harmonic transition-state theory on r2SCAN+rVV10//rev-vdW-DF2 run on the reaction MoBr4* + Si* → MoBr3* + SiBr* on Si-terminated tetragonal MoSi2(112) precovered with 16.9 Si per nm², 1.24 nm² cell (remark: the same calculation in rev-vdW-DF2 missed its lab check on clean surfaces' barriers; the surface itself rearranges; the layer rearranges into a lower form than its reference; an adsorbed state may be short-lived; the layer has a lower arrangement that the search missed; may be too fast, as any rise to the separated fragments isn't counted) finished: base-10 logarithm of the per-site forward rate constant in s⁻¹ at 200 °C and unit coverages = 9.2, base-10 logarithm of the per-site forward rate constant in s⁻¹ at 300 °C and unit coverages = 9.8, base-10 logarithm of the per-site forward rate constant in s⁻¹ at 400 °C and unit coverages = 10.2
DFT-r2SCAN run on amorphous In-Ta oxide (In:Ta = 5:1) (remark: a learned potential made the glass; not checked against measurements) finished: share of linked metal-oxygen polyhedra that share a corner = 68 %, share of linked metal-oxygen polyhedra that share an edge = 30 %, share of linked metal-oxygen polyhedra that share a face = 1 %
DFT-HSE06 run on alpha-Al2O3 (R-3c), Cl on O's site next to Ge on Al's site, charge +1, spin 1/2, about C1 symmetry, nucleus: O with 3 Al at 1.85 to 2.01 Å and 1 Ge at 2.18 Å, 2.18 Å from the atom with the most spin (remark: this charge is never the stable one) finished: isotropic hyperfine interaction with the oxygen-17 nucleus = -52.4 MHz, ¹⁷O anisotropic hfi parameter (A∥ − a)/2 = -12.1 MHz, net unpaired spin inside the atomic Voronoi polyhedron = 0.073 electrons, s-orbital spin population in the atom's PAW sphere = 0.006 electrons, local p-channel spin population (PAW-sphere projection) = 0.057 electrons
DFT-r2SCAN run on amorphous In-Ga-Zn oxide (In:Ga:Zn = 4:1:1), O atom (bonded to 3 In; 3.10 Å from the defect) at an O vacancy holding one H (charge +1; as H on metal; the missing O was bonded to 4 In; nearest metals In at 2.1 Å, In at 2.3 Å, In at 2.5 Å, In at 2.6 Å and Ga at 3.3 Å) (remark: not checked against measurements; a learned potential made the glass; without the cell's charged background, about 0.2 eV higher per unit of positive charge; with the core hole its sign may differ) finished: initial-state O 1s core-level binding energy shift relative to the O average in the defect-free film = 0.23 eV, initial-state oxygen 1s core-electron binding energy minus that of the same atom without the defect = 0.11 eV
r2SCAN+rVV10//rev-vdW-DF2 run on CHCCH* → CHC* + CH* on Hf/N-terminated HfN(100) (remark: the same calculation in rev-vdW-DF2 missed its lab check; the saddle is mainly another motion than the bond's breaking) finished: activation energy (E_a) relative to the adsorbed reactant state = 2.37 eV
G0W0@r2SCAN + r2SCAN relaxation energies run on MgAl₂O₄ spinel, bismuth dopant on an aluminum site (remark: spin-orbit coupling matters here, and is left out; an unsure finite-size correction; the host's gap may be too narrow; not converged with the cell's size; not checked against measurements) finished: E(2+/+) - E_VBM = 2.98 eV, E(2−/3−) - E_VBM = 7.60 eV
DFT-r2SCAN run on ZnTe (F4̄3m, cubic), interstitial H (Hᵢ), charge -1, C2v symmetry, local vibrational mode: the 3rd highest of 4, a bend or wag of H across its bonds to Zn and Zn finished: change in harmonic wavenumber upon deuteration at the defect's H site = -197.4 cm^-1, ν(H)/ν(D) (harmonic, H → D at the defect) = 1.410
RPBE//r2SCAN+rVV10 run on initially bare 4H-SiC(112̄0) after adsorption of 11.2 HCl per nm², reaction HCl(g) → HCl(surface, split or whole), periodic surface cell, 1.07 nm² in area (remark: r2SCAN+rVV10 missed its lab check on metals; a rebuilt layer, which a real surface needn't reach) finished: mean reaction energy between zero coverage and this coverage = -1.83 eV, mean ΔE_rxn from 7.5 nm⁻² up to this coverage = -0.16 eV
r2SCAN molecular dynamics run on α-quartz SiO₂(0001), geminal silanol density 9.7 nm⁻², loaded with 5.6 nm⁻² HF, one impact of a neutral 25 eV Ar atom, θ = 0°, aim point 0.1 Å from the topmost Si atom, impact parameters 0.63 Å to O at 3.1 Å above the top and 0.63 Å to H at 2.6 Å above the top, T = 0 K (remark: the total energy wasn't well conserved; one trajectory, not a mean) finished: maximum Si recoil energy in the slab = 1.33 eV, maximum O recoil energy in the slab = 11.08 eV, maximum H recoil energy in the slab = 0.84 eV, maximum F recoil energy in the slab = 5.98 eV
HISS run on single oxygen vacancy with an added NH unit near the amorphous Al₂O₃/amorphous InGaZnO₄ heterointerface, at a depth of 0.2 Å in amorphous InGaZnO₄ from interface 1 (remark: one site in one model; a metastable level in HSE06; the passivant doesn't stay bonded at the defect; the defect moves or rebonds away from this site; includes a wider rearrangement of the stack; an unsure charge correction; the same calculation in HSE06 missed its lab check) finished: trap energy E_T − E_V for the +4/+3 transition, with respect to the a-InGaZnO₄ valence band = 1.81 eV
r2SCAN+rVV10 run on HfO₂(001) (monoclinic, fluorinated, bridging F: 7.6 nm⁻²), surface Hf atom (bonded to 4 O and 2 F, and to F of the adsorbate; 0.9 Å below the adsorbate-free surface's top heavy atom) beside reacted MoF6 (split into F5Mo (on Hf and O) and F (on Hf)), at a coverage of 0.95/nm² (remark: one of several forms of this termination; the surface is metastable, as it has a lower form; other products may be lower) finished: smallest bond length d(Hf–O) = 2.03 Å, maximum bond distance r_max(Hf–O) = 2.34 Å, smallest bond length d(Hf–F) = 2.05 Å, maximum bond distance r_max(Hf–F) = 2.09 Å, Hf–F(ads) bond length = 1.91 Å
HISS run on C replacing O, plus added H, near the interface of an amorphous HfO₂ layer on amorphous In₃GaZn₂O₈, at a depth of 0.5 Å in amorphous In₃GaZn₂O₈ from interface 1 (remark: one site in one model; one charge is only metastable; the glass itself may hold the carrier; the passivant doesn't stay bonded at the defect; the defect moves or rebonds away from this site; includes a wider rearrangement of the stack; the same calculation in HSE06 missed its lab check) finished: trap energy E_T − E_V for the +7/+5 transition, with respect to the a-In₃GaZn₂O₈ valence band = 3.28 eV
PBEsol ΔSCF on r2SCAN+rVV10 geometries run on clean (100) surface of MgO, Cl atom (bonded to Si, and to Mg of the surface; Cl-Si 2.11 Å, Cl-surface Mg 2.75 Å) of intact adsorbed SiHCl3, at a coverage of 0.71/nm² (remark: its lab check passed, but had no case like this; a bond of the surface opens) finished: Cl 2p3/2 core ionization energy (relative to the vacuum level of the surface with no adsorbate, calibrated using one experimental peak) = 204.20 eV
optB88-vdW//rev-vdW-DF2 run on decomposition of adsorbed Al(CH₃)₂F to adsorbed Al(CH₃)F and adsorbed CH₃ on the Rh(211) surface (remark: this method puts whole depositions too far uphill) finished: reaction energy relative to isolated adsorbed species, without coadsorbate interactions = -0.27 eV
LAK ΔSCF on r2SCAN geometries run on amorphous ternary oxide containing indium and gallium in a mole ratio of 1 to 5, Ga atom (with a share of the trapped electrons; neighbours O at 1.87, 1.91 and 1.91 Å; nearest metal In at 2.63 Å; 4.28 Å from the defect) at interstitial H (charge -1; as a hydroxyl; nearest metals Ga at 2.4 Å, In at 2.6 Å, Ga at 2.6 Å, Ga at 2.9 Å and In at 3.2 Å) (remark: not checked against measurements; a learned potential made the glass; metals trap two of the electrons, and in HSE06 such forms are almost never as stable as charge +1; includes a lasting rearrangement of the glass; without the cell's charged background, about 0.2 eV higher per unit of positive charge) finished: core-electron binding energy shift ΔCEBE of Ga 2p from the Ga mean in the defect-free film = -0.55 eV
r2SCAN on r2SCAN+rVV10 geometries run on adsorbate-free β-Ga₂O₃(010), Cl atom (bonded to 2 Ga of the surface) of reacted TaCl5 (split into Cl4Ta (on Ga and O) and Cl (on Ga)), at a coverage of 0.73/nm² (remark: the surface is metastable, as it has a lower form; other products may be lower) finished: ground-state q_Bader(Cl) = -0.55 e, final-state Bader charge of Cl, including the core-hole charge = 0.10 e, ΔN_Bader of the adsorbate (core-hole state minus ground state, overestimates charge transfer) = 0.27
rev-vdW-DF2 run on Ni(CO)₂* → Ni(CO)* + CO* on Ni-precovered, Si-terminated NiSi₂(111) (15.6 Ni/nm²), slab area 1.15 × 10⁻¹⁴ cm² per cell (remark: this method missed its lab check on clean surfaces' barriers) finished: activation energy (E_a) relative to the adsorbed reactant state = 0.65 eV, reverse activation energy relative to the separately adsorbed products = 0.45 eV, coverage-induced shift of the transition-state energy from its clean-surface value, both relative to the gas phase = -0.67 eV
DFT-r2SCAN run on a-InGaZnO (In:Ga:Zn = 1:4:1), Ga atom (bonded to 5 O; 2.99 Å from the defect) at an O vacancy holding one H (charge -1; as H on metal; the missing O was bonded to 3 Ga and 1 Zn; nearest metals Ga at 1.5 Å, Ga at 1.8 Å, Zn at 2.2 Å, Ga at 2.4 Å and Zn at 3.4 Å) (remark: not checked against measurements; a learned potential made the glass; it may ionize in a larger cell; metals trap two of the electrons, and in HSE06 such forms are almost never as stable as charge +1; without the cell's charged background, about 0.2 eV higher per unit of positive charge; with the core hole its sign may differ) finished: initial-state Ga 1s core-level binding energy shift relative to the Ga average in the defect-free film = -0.12 eV, initial-state gallium 1s core-electron binding energy minus that of the same atom without the defect = -0.14 eV
ωB97M-V/C-PCM//B3LYP-D4 run on In–O bond cleavage in In(OH)F(H₂O)-OIn(OH)₂(H₂O) (a cluster model of In₂O₃) by HCl in aqueous solution, 3 additional explicit water molecules, 1 M preassociated etchant, incoming ligand binds to the metal first (remark: this method missed its lab check; the metal has fewer neighbors than in many solids, so may react far more easily than its film; the metal may hold too few waters; ωB97M-V's barriers on metals are below measured ones; forms with a further bridge, which can be much lower, were left out) finished: maximum Gibbs energy rise from the reactants or any minimum to a later transition state at 25 °C = 44.1 kJ mol⁻¹, common logarithm of the transition-state theory (TST) rate per bond per second with 1 molar pre-associated etchant at 25 °C = 5.1
B3LYP-D4/C-PCM run on the first intermediate in the aqueous cleavage of the Si-Ge bond of SiH(OH)2-GeH3 (a cluster model of SiGe) by OH⁻ with N(CH3)4⁺, 3 further explicit waters, etchant at 1 mol/L, its parts already together, associative path; at this point: adduct finished: r(Si–Ge_leaving) = 2.622 Å
DFT-r2SCAN run on O vacancy with 2 N in place of 2 O beside it near the interface of Al2O3 on Si(001), 0.2 Å inside the amorphous Al₂O₃ layer from interface 1, the top (001) Si face (remark: one site in one model; one charge is only metastable; its rebonding leaves an atom further out short of a bond; the same calculation in HSE06 missed its lab check) finished: (+2/+1) charge transition level above the Si VBM = -0.08 eV
PBE0-D3(BJ) on r2SCAN+rVV10 geometries run on amorphous La₂O₃ network, reaction La-O + HCl → La-Cl + H-O of one molecule with one La-O bond, one typical site: 2.46 Å bond, attacked La with 7 O neighbors, leaving O with 4 La neighbors, angles to the bond 104°, 106° and 135° (remark: a learned potential made the glass; the molecule falls apart with no barrier; the attacked bond doesn't fully break) finished: theoretical supercell band gap at Γ in the product state = 5.74 eV
r2SCAN+rVV10 on rev-vdW-DF2 geometries run on bare (101̄0) surface of GaN, ordered monolayer of the amine C18H39N (R-NH2 → RNH2*, R = octadecyl), packing density 4.06 molecules/nm², 2 per supercell (remark: this kind of calculation missed its lab check; such changes were mostly too negative; protons moved, so the layer isn't quite the equation's product) finished: ΔWF upon coating (vacuum-level offset, band bending not included) = -1.64 eV
rev-vdW-DF2 run on CH3 adsorbed on Ru(0001) precovered with 1.3 (Cp) per nm², 1.59 nm² cell finished: nearest-neighbour C_ads–Ru_surf distance = 2.27 Å, C–H bond distance in the adsorbate = 1.12 Å